With PBEsol, we obtain for one adsorbed Rh atom at an A-type step (square microfacet) of Rh(111) with an alternating Rh–Mn step edge (remark: the adatom is metastable, as it's lower once it enters or rearranges the surface; the added element's arrangement is assumed) a distance to the nearest Rh atom (at the step's foot) of 2.51 Å, a Bader charge (at the step's foot) of -0.13 e and a magnitude of its Hirshfeld spin moment (at the step's foot) of 0.09 μB.